Compound	Symmetry	System	Method	Result
orthorhombic SnSTe	I2_12_12_1	under uniaxial strain of -3% in the [100] direction	HSE06	distance from Te to its farthest first-shell neighbor 2.743 Å; avg. transverse strain ε_T 0.611 %
NaLiAu2Pb2Te4	P2	-1% uniaxial strain along [100]	HSE06	distance from Te to its farthest first-shell neighbor 2.589 Å; avg. transverse strain ε_T 0.412 %
SnTe	Pnma	-2% biaxial strain in the (100) plane	r2SCAN+rVV10	distance from Te to its farthest first-shell neighbor 2.975 Å; strain component in the direction normal to (100) 0.627 %
monoclinic AuAsTe4	C2/m	under 6 GPa pressure	r²SCAN	distance from Te to its farthest first-shell neighbor 3.178 Å; relative volume variation -7.389 %
monoclinic Ag2CdGeSe2Te2	C2	under uniaxial strain of +1% in the [010] direction	r²SCAN	distance from Te to its farthest first-shell neighbor 2.861 Å; avg. transverse strain ε_T -0.412 %
InTeS	Cmcm	-	PBEsol	distance from Te to its farthest first-shell neighbor 2.970 Å
orthorhombic Si2Te	Cmcm	under 4 GPa pressure	r2SCAN+rVV10	distance from Te to its farthest first-shell neighbor 2.505 Å; relative volume variation -7.889 %
monoclinic ordered Hg0.2Zn0.8Se0.2Te0.8	Cm	under biaxial strain of -0.75% in the (001) plane	HSE06	distance from Te to its farthest first-shell neighbor 2.809 Å; strain component in the direction normal to (001) 0.789 %
monoclinic Bi2Te2O7	C2/m	under uniaxial strain of +1% in the [100] direction	r²SCAN	distance from Te to its farthest first-shell neighbor 2.225 Å; avg. transverse strain ε_T -0.469 %
orthorhombic BeCdSeTe	Pmm2	-	r²SCAN	distance from Te to its farthest first-shell neighbor 2.467 Å
orthorhombic Cu2SnTe3	Imm2	under 3 GPa pressure	r²SCAN	distance from Te to its farthest first-shell neighbor 2.824 Å; relative volume variation -5.038 %
Na2CaHfTe4	P2/m	-1.6% biaxial strain in the (001) plane	HSE06	distance from Te to its farthest first-shell neighbor 3.318 Å; strain component in the direction normal to (001) 1.196 %
orthorhombic ordered SrSe0.8Te0.2	Immm	under uniaxial strain of +3.6% in the [001] direction	r²SCAN	distance from Te to its farthest first-shell neighbor 3.334 Å; avg. transverse strain ε_T -0.890 %
monoclinic ordered WSe0.25Te1.75	Cm	under uniaxial strain of -0.8% in the [001] direction	r2SCAN+rVV10	distance from Te to its farthest first-shell neighbor 2.730 Å; avg. transverse strain ε_T 0.159 %
triclinic AgAuN4Te2	P-1	-	HSE06+D3	distance from Te to its farthest first-shell neighbor 2.680 Å
Ag2Ga2S3Te	C2	+3% biaxial strain in the (001) plane	HSE06	distance from Te to its farthest first-shell neighbor 2.787 Å; strain component in the direction normal to (001) -3.078 %